According to GGA-PBEsol, trigonal Cd3MgZn2O6 in P31m has a formation energy per atom of -1.40 eV/atom.
At the GGA-PBEsol level, FePt in R-3m (spins alternating (0001) planes) shows a unit-cell edge length a of 2.690 Å, a unit-cell edge length c of 12.84 Å, a density of 15.53 g/cm3 and a ⟨d_NN⟩ of 2.644 Å. In the lab, FePt (P4/mmm) shows a density of 15.5 g/cm³ (equiatomic permanent-magnet alloy).